When a free-standing (011) film of 8 cation layers cut from polar orthorhombic (Pca21) HfO2 (polar axis c, with 2 × (F⁻ added on the positive face and O replaced by F on the negative face) per 37 Å² cell) is calculated with PBEsol on r²SCAN+rVV10 geometries (remark: not checked against measurements; includes the effect of the field from its faces' net charge; it may have no barrier to the lower form; only metastable), the excess energy per surface area (mean of both faces, relative to the crystal and free HF and H2O at 0 K) is 0.750 J/m² and the energy relative to the bulk monoclinic (P21/c) phase and free HF and H2O at 0 K is 277.4 meV per cation.
We ran rev-vdW-DF2 on acetylacetone (enol) adsorbed on bare Cu(100) (coverage 0.99 per nm², intact) and found that its shortest bond from adsorbate C to surface Cu is 2.10 Å.